| Crystal | lab value | Theory | Remark | Result |
|---|---|---|---|---|
| hexagonal AlN(10-10)/cubic AgSbF6(100) heterointerface | - | r²SCAN+rVV10 with HSE06 band edges | - | band offset VBM(AlN) − VBM(AgSbF6) 2.04 eV; band offset CBM(AlN) − CBM(AgSbF6) 4.34 eV |
| rhombohedral CaSnF6(01-12) covered by tetragonal Pt2Si(100) | - | r²SCAN+rVV10 | this method failed a lab check: work of separation | work of separation per unit area 0.38 J/m^2 |
| Mo(110) on CuAl2-structured Ta2B(101) | - | r²SCAN+rVV10 | - | interface separation energy 4.95 J/m^2; work of adhesion W_ad (at most 2γ_metal) 4.95 J/m^2; wetting angle 62 degrees; vertical distance across the interface 1.94 Å |
| In0.875Al0.0625Ga0.0625As0.9375Sb0.0625/AlAs0.0625Sb0.9375 heterostructure, strained to GaSb (110) | - | HSE06+SOC | - | band offset CBM(AlAs0.0625Sb0.9375) − CBM(In0.875Al0.0625Ga0.0625As0.9375Sb0.0625) 1.369 eV; band offset VBM(In0.875Al0.0625Ga0.0625As0.9375Sb0.0625) − VBM(AlAs0.0625Sb0.9375) -0.126 eV; calculated band gap of In0.875Al0.0625Ga0.0625As0.9375Sb0.0625 0.238 eV; calculated band gap of AlAs0.0625Sb0.9375 1.481 eV |
| P6/mmm La10Si8O3(10-10) on Fd-3m LaMg2(100) | - | r²SCAN+rVV10 | - | work of separation per unit area 1.67 J/m^2; shortest nearest-neighbor distance across the interface 2.72 Å; contact potential V_c 0.09 eV |
| hexagonal SrAs(10-10) covered by monoclinic Ni3Sn4(001) | - | r²SCAN+rVV10 | this method failed a lab check: work of separation | work of separation per unit area 1.31 J/m^2 |
| hexagonal BaAgSb(0001) covered by cubic CuAu3(111) | - | r²SCAN+rVV10 | - | shortest nearest-neighbor distance across the interface 3.19 Å; interface dipole potential 3.63 eV |
| crystalline Hf3AlN4 on amorphous ZrO2 with 4.5 O/nm² between them | - | r²SCAN with HSE06 band edges | a learned potential made the glass; doubtful | hole Schottky barrier 4.195 eV |
| I41/amd Sn(110) on P-3m1 PtS2(0001) | - | r²SCAN+rVV10 with HSE06 band edges | this method failed a lab check: a barrier's change between two metals on one substrate | electron Schottky barrier 0.57 eV; hole Schottky barrier 0.63 eV |
| rhombohedral NaLuS2(10-14) covered by monoclinic Ni3Sn4(100) | - | r²SCAN+rVV10 | - | shortest nearest-neighbor distance across the interface 2.17 Å; interface dipole potential 0.51 eV |
| ZrNi3 on AlGaN2(000-1) | - | r2SCAN | - | interfacial energy γ 2.09 J/m^2 |
| Al0.625Ga0.375N/In0.125Al0.875N heterostructure, strained to AlN (0001) | - | HSE06+SOC | - | band offset CBM(In0.125Al0.875N) − CBM(Al0.625Ga0.375N) -0.179 eV; calculated band gap of Al0.625Ga0.375N 4.692 eV; calculated band gap of In0.125Al0.875N 4.462 eV |
| crystalline MoAlC2–a-Al2O3 interface, with 7 interfacial O atoms per nm² | - | r2SCAN | a learned potential made the glass | vacuum WF of the gate electrode with the dielectric removed 5.120 eV |
| orthorhombic InS(100) covered by cubic SiGe(110) | - | r²SCAN+rVV10 | - | work of separation per unit area 1.23 J/m^2; shortest nearest-neighbor distance across the interface 2.21 Å; interface dipole potential -0.63 eV |
| Sr0.5Pb0.5Zr0.75Ti0.25O3/BaZr0.25Hf0.75O3 heterostructure, strained to BaZr0.25Hf0.75O3 (001) | - | a dielectric-dependent hybrid+SOC | this method failed a lab check: barrier for electrons | band offset CBM(BaZr0.25Hf0.75O3) − CBM(Sr0.5Pb0.5Zr0.75Ti0.25O3) 1.008 eV |
| NiSb on GaP(001) | - | r²SCAN with HSE06 band edges | this method failed a lab check: a barrier's change between two contacts on one III–V crystal; this method failed a lab check: a barrier's change between two nitrides or other such compounds on Si or Ge | electron Schottky barrier 1.32 eV; hole Schottky barrier 0.92 eV |
| F-43m ZnTe(100) on F-43m CdS(100), fit 2 | - | r²SCAN+rVV10 with HSE06 band edges | - | band offset VBM(ZnTe) − VBM(CdS) 1.35 eV |
| Tl(0001) on ruthenium diboride-structured OsB2(110) | - | r²SCAN+rVV10 | - | interface separation energy 1.42 J/m^2; work of adhesion W_ad (at most 2γ_metal) 0.94 J/m^2; wetting angle 0 degrees; vertical distance across the interface 2.39 Å |
| Fm-3m Al(110) on I4/mmm Bi2O2Se(103) | - | r²SCAN+rVV10 | this method failed a lab check: work of separation | work of separation per unit area 1.26 J/m^2 |
| AuIn2 on Si(001) | - | r2SCAN | - | interfacial energy γ 0.76 J/m^2 |
| Ga on GaP(001) | - | r²SCAN with HSE06 band edges | this method failed a lab check: a barrier's change between two contacts on one III–V crystal; this method failed a lab check: a barrier's change between two nitrides or other such compounds on Si or Ge | electron Schottky barrier 1.30 eV; hole Schottky barrier 0.94 eV |
| PdS2/ZrS2 bilayer | - | r²SCAN+rVV10 with HSE06 band edges | this method failed a lab check: barrier for holes | band offset VBM(ZrS2) − VBM(PdS2) -0.715 eV |
| P21/c Ba2Bi2O5(100) on Ibam SiSe2(110) | - | r²SCAN+rVV10 | - | work of separation per unit area 0.20 J/m^2; shortest nearest-neighbor distance across the interface 2.71 Å; interface dipole potential 0.08 eV |
| Au(001) on HfO2(−111) (baddeleyite structure) | Au on HfO2: Schottky barrier for electrons = 3.7 eV (ALD film on (100) Si, internal photoemission) | r²SCAN+rVV10 with HSE06 band edges | - | electron Schottky barrier 2.30 eV |
| P31c Si3N4(10-10) on R3c BiAlO3(11-20) | - | r²SCAN+rVV10 | - | shortest nearest-neighbor distance across the interface 1.64 Å |
| In0.125Al0.4375Ga0.4375Sb/In0.4375Ga0.5625As0.75Sb0.25 heterostructure, strained to GaSb (001) | - | HSE06+SOC | - | band offset CBM(In0.4375Ga0.5625As0.75Sb0.25) − CBM(In0.125Al0.4375Ga0.4375Sb) -1.125 eV; band offset VBM(In0.125Al0.4375Ga0.4375Sb) − VBM(In0.4375Ga0.5625As0.75Sb0.25) 0.149 eV; calculated band gap of In0.125Al0.4375Ga0.4375Sb 1.079 eV; calculated band gap of In0.4375Ga0.5625As0.75Sb0.25 0.103 eV |
| ZrSi2 on F-terminated diamond(110) | - | r2SCAN | - | interfacial energy γ -3.16 J/m^2 |
| orthorhombic InGaN2(010) [wurtzite (10-10)] covered by cubic LaSb(100) | - | r²SCAN+rVV10 | - | shortest nearest-neighbor distance across the interface 2.16 Å; interface dipole potential -0.48 eV |
| FeCo2Ga on diamond(110) | - | r2SCAN | - | interfacial energy γ 5.54 J/m^2 |
| cubic ZnSe(110)/tetragonal CuGaSe2(110) heterointerface | - | r²SCAN+rVV10 | this method missed its lab check | band offset CBM(ZnSe) − CBM(CuGaSe2) 0.25 eV |
| R-3m GeSb2Te4(0001) on I41/a CaMoO4(001) | - | r²SCAN+rVV10 | - | work of separation per unit area 0.27 J/m^2; shortest nearest-neighbor distance across the interface 3.19 Å; interface dipole potential -0.24 eV |
| cubic Si(110)/tetragonal CuGaSe2(110) heterointerface | - | r²SCAN+rVV10 | - | band offset VBM(Si) − VBM(CuGaSe2) -0.08 eV |